Computed values

Q: What does optB88-vdW//PBE0-D3(BJ) give for the gas-phase reaction cyclo[CH2CH2CH2CH2CH2CH2] → cyclo[CH2CH2CH2CH2CH2CH] + H?
A: The ΔH_r(T = 298 K) is 402.0 kJ/mol.

Q: What does RPBE//rev-vdW-DF2 give for the reaction CH3N(CH2)CH2CH2N(CH3)CH3* → CH3N(CH3)CH2CH2NCH3* + CH2* on Si-terminated CoSi2(111) (remark: not checked against measurements)?
A: The reaction energy E_rxn, non-interacting separate adsorbates is -0.56 eV.

Q: What does r²SCAN + T-matrix and Boltzmann transport give for a Ga-on-Sn substitution (Ga(Sn)) in rutile tin(IV) oxide (q = -1, defect density 1×10²⁰ cm⁻³, without phonon-carrier scattering) (remark: this method missed its lab check on dopants that give free carriers; the defect's scattering is probably a little low)?
A: The in-plane (⊥ c) lattice thermal conductivity at 300 K is 37.5 W m-1 K-1 and the lattice thermal conductivity along the c axis at 300 K is 54.8 W m-1 K-1.

Q: What does ωB97M-V//PBE0-D3(BJ) give for the gas-phase reaction SiEt4 → SiEt3 + Et?
A: The bond-breaking enthalpy at 298 K is 376.9 kJ/mol, the Gibbs free energy of reaction at 298 K and 1 bar is 314 kJ/mol, the Gibbs free energy of reaction at 500 K and 1 bar is 271 kJ/mol and the Gibbs free energy of reaction at 700 K and 1 bar is 228 kJ/mol.

Q: What does r²SCAN+rVV10 give for the reaction Si-N + H2O → Si-OH + H-N of one molecule with one Si-N bond in amorphous SiOCN with 11% H (modelled as Si40O40N18C10H14) (at one 1.76 Å bond picked as typical, with the attacked Si bonded to 2 O and 2 N, and the leaving N to 3 Si at angles of 119° and 124° to the bond) (remark: not checked against measurements; the glass is a bond-switching model; includes a lasting rearrangement of the glass)?
A: The pre-reactive complex energy relative to the separated reactants (free molecule and empty glass) is -0.64 eV.

Task: estimate the r2SCAN result for oxygen vacancy in amorphous In–Ga–Zn–O (In:Ga:Zn = 3:1:1) (structure 4, 168 atoms per cell, E_F = E_C, μ = ½E(O2)) (remark: a learned potential made the glass; not checked against measurements; the highest saddle's energy is only estimated).
Answer: formation plus migration energy for long-range diffusion, from the lowest-energy site, charge state +2 2.86 eV

Q: What does B3LYP-D4/C-PCM give for the second transition state in the aqueous cleavage of the Si-O bond of Si(OSiH3)(OH)2-OSiH3 (a cluster model of SiO2) by HO2⁻ (keeping its O-O bond) (3 further explicit waters, etchant at 1 mol/L, associative path; at this point: Si-O breaks)?
A: The d(Si–O) for the bond to the leaving group is 2.391 Å and the absolute value of the imaginary frequency is 171 cm⁻¹.

Task: estimate the PBEsol + Boltzmann transport with a constant mean free path result for YNiAl3 [Pnma] (geometry optimized at the r²SCAN level, axis convention b < a < c) (remark: the same calculation in r2SCAN missed its lab check; a component's sign depends on the scattering that is assumed; so anisotropic that a polycrystal's value can lie far from the mean).
Answer: initial slope dρ_H/dB of the ordinary Hall resistivity for B ∥ a at 295 K (negative if electron-like) 2.67 ×10⁻¹⁰ m³/C, normal Hall coefficient at 295 K (low field along b, negative for n-type conduction) 5.47 ×10⁻¹⁰ m³/C, ordinary Hall resistivity per unit field ρ_H/B at 295 K for weak B along c (negative for electron-like conduction) -0.391 ×10⁻¹⁰ m³/C and directional mean of the ordinary Hall coefficient for ω_cτ ≪ 1 at 295 K (R_H < 0 for electrons) 2.58 ×10⁻¹⁰ m³/C

Task: estimate the r2SCAN result for an In atom (bonded to 6 O; 3.85 Å from the defect) at an O vacancy holding one H (charge +1; as H on metal; the missing O was bonded to 1 In and 3 Zn; nearest metals Zn at 1.9 Å, Zn at 2.3 Å, In at 2.6 Å, Zn at 2.9 Å and Ga at 3.2 Å) in a-InGaZnO4 obtained at a quenching rate of 270 K ps⁻¹ (remark: not checked against measurements; a learned potential made the glass; includes a lasting rearrangement of the glass; without the cell's charged background, about 0.2 eV higher per unit of positive charge; with the core hole its sign may differ).
Answer: In 1s binding energy shift in the initial-state approximation, relative to the In mean in the pristine film 0.23 eV and In 1s binding energy shift in the initial-state approximation, relative to the same atom without the defect 0.31 eV

Task: estimate the DD-r²SCAN result for interstitial N (N(i)) in quartz (silicon(IV) oxide) [P3221] (spin magnetic moments of 0 and 1 μB in charge states -1 and -2, respectively, metastable in charge state -1) (remark: a lower electronic state was found; one charge is never the lowest (negative U); one vibration describes it poorly; the carrier changes its orbital on the way; from an extrapolated curve; such barriers missed their lab check, and real ones can be far lower).
Answer: E_b (Marcus), electron capture, q = -1 0.23 eV and non-radiative hole-capture barrier by Marcus theory, starting from charge state -2 0.59 eV

Task: estimate the ωB97M-V//ωB97X-D3(BJ) result for the gas-phase dissociation Hf(EtCp)⁻ → Hf + EtCp⁻ (remark: not checked against measurements; a ground state's spin is unsure; an atom's spin-orbit lowering may be too small).
Answer: 0 K dissociation energy 2.72 eV

Q: What does optB88-vdW//r²SCAN+rVV10 give for the reaction [C6H6N]* + Hf(NMe2)4 → NMe2* + [C6H6N]Hf(NMe2)3 (Hf(NMe2)4 = tetrakis(dimethylamido)hafnium) at a full inhibitor layer of aniline (bound by aniline + OH* → C6H6N* + H2O; 3.6 per nm²), less one molecule per cell, on wurtzite CoO(0001) with 5.7 bridging OH per nm² (a model of cobalt's native oxide) (1.40 nm² cell) (remark: not checked against measurements; a higher saddle may lie on the way; from a constrained structure, not a true saddle; the products lie above the transition state; the top may be a constrained point on the way into the layer; this method nearly closes the oxide's gap)?
A: The transition-state level, with the zero of energy at the separated reactants is -0.61 eV.